Simulation summary

* a-In–Ga–Zn–O with cation ratio In:Ga:Zn = 1:3:2, O atom (neighbours Ga at 1.84 Å (which has 4 O), In at 2.12 Å (5 O), In at 2.30 Å (5 O); 2.86 Å from the defect) at an O vacancy (charge +1; the missing O was bonded to 2 In, 1 Ga and 1 Zn; nearest metals In at 1.7 Å, Ga at 1.8 Å, Zn at 2.6 Å, In at 2.6 Å and Ga at 3.7 Å): r2SCAN (remark: not checked against measurements; a learned potential made the glass; this form is never the stable one in HSE06) ¹⁷O isotropic hfcc -33.9 MHz, ¹⁷O hyperfine principal value (smallest in magnitude) -22.8 MHz, ¹⁷O hyperfine tensor eigenvalue of second-largest magnitude -23.0 MHz, ¹⁷O hyperfine tensor eigenvalue of greatest magnitude -55.9 MHz